Computed values

With r²SCAN+rVV10, we obtain for ScGeSb3Te7 (P3m1) an a-axis lattice constant of 4.237 Å and a c-axis length of 24.04 Å. With r²SCAN, we obtain for Fe_Ni (next to 7 Al, 1 Cu and 6 Ni) in Ni6CuAl5 (C2/m, no. 12) (sublattice concentration 1/12) an a-axis lattice constant of 7.038 Å, a b lattice parameter of 11.98 Å, a c-axis length of 3.989 Å, a mean distance between the dopant and its 14 nearest neighbours of 2.624 Å and an atomic volume change ΔΩ/Ω0 of -0.210 %. Calculations on P_Te (site 4 of 4) in a sheet of ZrTiSe2Te2 (sublattice concentration 1/12) with r²SCAN yield an a-axis lattice constant of 3.762 Å, a b lattice parameter of 13.13 Å, a vertical height h between the lowest and highest atoms of 3.730 Å, a mean distance between the dopant and its 3 nearest neighbours of 2.449 Å and a change in the in-plane area per atom of -0.806 %. With r²SCAN, we obtain for Cu4TeSe5 (Pmmn) an a-axis lattice constant of 7.719 Å, a b lattice parameter of 8.278 Å and a c-axis length of 6.562 Å. Calculations on Si_C (site 2 of 3) in Zr7C3N4 (Cm, no. 8) (sublattice concentration 1/9) with r²SCAN yield an a-axis lattice constant of 5.732 Å, a b lattice parameter of 3.311 Å, a c-axis length of 18.98 Å, a mean distance between the dopant and its 6 nearest neighbours of 2.492 Å and an atomic volume change ΔΩ/Ω0 of 2.334 %. With r²SCAN, we obtain for S_Sb in SrMn2Sb2 (P-3m1, no. 164) (sublattice concentration 1/12) an a-axis lattice constant of 4.551 Å, a c-axis length of 7.685 Å, a mean distance between the dopant and its 4 nearest neighbours of 2.593 Å and an atomic volume change ΔΩ/Ω0 of -2.475 %. With HSE06, we obtain for Cd_Sb in Sr2SbSnP (P-1, no. 2) (sublattice concentration 1/6) an a-axis lattice constant of 4.497 Å, a b lattice parameter of 7.128 Å, a c-axis length of 11.08 Å, a mean distance between the dopant and its 2 nearest neighbours of 2.843 Å and an atomic volume change ΔΩ/Ω0 of 0.624 %. With r²SCAN, we obtain for Zr_Au in NbAu2 (P6/mmm, no. 191) (dopant: Zr, 3.12%) an a-axis lattice constant of 4.673 Å, a c-axis length of 2.754 Å, a mean distance between the dopant and its 11 nearest neighbours of 2.928 Å and an atomic volume change ΔΩ/Ω0 of 0.950 %. Calculations on Ag2GeSeTe2 (Cm, no. 8) with r²SCAN yield an a-axis lattice constant of 7.535 Å, a b lattice parameter of 13.26 Å and a c-axis length of 7.066 Å. Calculations on Ga_Zn (next to 6 Ag and 2 Au) in AuAg5Zn6 (Cmmm, no. 65) (sublattice concentration 1/18) with r²SCAN (remark: doubtful: the k-mesh, or the interpolation on it, may be too coarse) yield an a-axis lattice constant of 4.351 Å, a b lattice parameter of 13.07 Å and a c-axis length of 6.578 Å. With rVV10, we obtain for In_Ge (3-fold site) in Ge2SbSe3 (P-1, no. 2) (sublattice concentration 1/12) an a-axis lattice constant of 3.799 Å, a b lattice parameter of 8.158 Å, a c-axis length of 10.70 Å, a mean distance between the dopant and its 3 nearest neighbours of 2.800 Å and an atomic volume change ΔΩ/Ω0 of 0.928 %. Calculations on LaIrAl (Pnma, no. 62) with r²SCAN yield an a-axis lattice constant of 7.186 Å, a b lattice parameter of 4.271 Å and a c-axis length of 8.221 Å.